Computed values

## Al(C2H5)2(CH3O) adsorbed on Al-terminated Al3Ta(110)
rev-vdW-DF2 results
remark: some starts fell apart, so it may be short-lived
Al–O bond distance in the adsorbate: 1.88 Å
C–O bond distance in the adsorbate: 1.43 Å